## Ni3Co3FeMn [Cccm]
SevenNet-l3i5 (machine-learned potential) results
volume: 11 Å³ per atom

## ordered SnS0.2Se0.8 [I4/m]
PET-OMat-S (machine-learned potential) results
volume: 27 Å³ per atom